rev-vdW-DF2//r²SCAN+rVV10 run on clean RuAl(110) surface after uptake of 4.0 Br atoms/nm², reaction 1/2 Br2(g) → Br(surface), 1.00 nm² slab cell (remark: r2SCAN+rVV10 missed its lab check; r2SCAN+rVV10's magnetism here may be an artefact) finished: average reaction energy from zero to this coverage = -2.15 eV, ΔEr averaged over the coverage interval starting at 1.0 nm⁻² and ending at this coverage = -2.14 eV
transition-state theory on HSE06-D3(BJ)//r²SCAN+rVV10 run on amorphous Al₂O₃ with 7.2 OH/nm², reaction [C4H9O3P]H* + Hf(NMe2)4 → [C4H9O3P]Hf(NMe2)3* + HNMe2 (Hf(NMe2)4 = tetrakis(dimethylamido)hafnium) at a full inhibitor layer of butylphosphonic acid (bound by BuPO3H2 + OH* → PC4H10O3* + H2O; 5.4 per nm²), less one molecule per cell,, 1.11 nm² supercell, gas pressure 10 Pa (remark: not checked against measurements; an upper limit; one patch of a glass that a learned potential made; the reference layer relaxed to a lower form; the slab has a lower form; with estimated vibrations) finished: lg(r_net / s⁻¹) per site, competing pathways excluded, T = 150 °C = 4.1, lg(r_net / s⁻¹) per site, competing pathways excluded, T = 250 °C = 4.1, lg(r_net / s⁻¹) per site, competing pathways excluded, T = 350 °C = 4.0
ωB97M(2)//PBE0-D3(BJ) run on gas-phase reaction SbMe2(SiH3) → SbMe2 + SiH3 finished: BDE_298 = 246.9 kJ/mol
PBEsol on rescaled r²SCAN geometries run on Rh (#225), freestanding 0.4 nm (110) film, 3-atomic-layer-thick film (remark: functionals differ widely on its moments) finished: N(EF) = 2.27 states/(eV atom)